In3AlAs4 (P-43m), interstitial Mo, an ordered alloy
functional: DD-RSH-CAM
distance from the Mo atom to its nearest neighbour, Al (charge +3): 2.78 Å
distance from the Mo atom to its nearest neighbour, Al (charge +2): 2.61 Å